| Crystal | Space group | System | Functional | Remark | Result |
|---|---|---|---|---|---|
| Na₂PdO₃ | No. 12 | at 600 K | DFT (r2SCAN) | - | lattice thermal conductivity 5.1 W/(m K); isotopically pure lattice thermal conductivity 5.2 W/(m K); lattice thermal conductivity in 100 nm grains 4.3 W/(m K); lattice thermal diffusivity 1.5 mm²/s; isochoric heat capacity 3.53 MJ/(m³ K); heat capacity weighted anharmonic linewidth percent of frequency 2.9 |
| Cu₂CrS₄ | No. 121 | at 600 K | r²SCAN+rVV10 | - | lattice thermal conductivity (a) 5.3 W/(m K); lattice thermal conductivity (b) 5.3 W/(m K); lattice thermal conductivity (c) 0.99 W/(m K) |
| CsNaS | No. 129 | at 300 K | r²SCAN+rVV10 | - | lattice thermal conductivity 1.7 W/(m K); isotopically pure lattice thermal conductivity 1.7 W/(m K); lattice thermal conductivity in 100 nm grains 1.3 W/(m K); lattice thermal diffusivity 1.3 mm²/s; isochoric heat capacity 1.35 MJ/(m³ K); heat capacity weighted anharmonic linewidth percent of frequency 3.1 |
| Na4IrO4 | I4/m | at 300 K | DFT (r2SCAN) | - | lattice thermal conductivity (a) 4.8 W/(m K); lattice thermal conductivity (b) 4.8 W/(m K); lattice thermal conductivity (c) 4.2 W/(m K) |
| W5Si3 | I4/mcm | at 300 K | DFT (r2SCAN) | metallic, and in good metals electrons carry most of the heat; the lattice part leaves out scattering by electrons, so may be too high | lattice thermal conductivity 12 W/(m K); isotopically pure lattice thermal conductivity 13 W/(m K); lattice thermal conductivity in 100 nm grains 7.0 W/(m K); lattice thermal diffusivity 4.7 mm²/s; isochoric heat capacity 2.59 MJ/(m³ K); heat capacity weighted anharmonic linewidth percent of frequency 0.65 |
| NaDySe₂ | No. 166 | at 600 K | r²SCAN+rVV10 | - | lattice thermal conductivity 1.8 W/(m K); isotopically pure lattice thermal conductivity 1.8 W/(m K); lattice thermal conductivity in 100 nm grains 1.6 W/(m K); lattice thermal diffusivity 1.1 mm²/s; isochoric heat capacity 1.64 MJ/(m³ K); heat capacity weighted anharmonic linewidth percent of frequency 4.5 |
| ZnSi₆₄ | No. 215 | at 600 K | DFT (r2SCAN) | - | lattice thermal conductivity 15 W/(m K); isotopically pure lattice thermal conductivity 15 W/(m K); lattice thermal conductivity in 100 nm grains 8.7 W/(m K); lattice thermal diffusivity 7.8 mm²/s; isochoric heat capacity 1.95 MJ/(m³ K); heat capacity weighted anharmonic linewidth percent of frequency 0.97 |
| NiSi(BO₃)₂ | No. 148 | at 300 K | r²SCAN+U | - | lattice thermal conductivity 24 W/(m K); isotopically pure lattice thermal conductivity 24 W/(m K); lattice thermal conductivity in 100 nm grains 14 W/(m K); lattice thermal diffusivity 8.2 mm²/s; isochoric heat capacity 2.88 MJ/(m³ K); heat capacity weighted anharmonic linewidth percent of frequency 0.76 |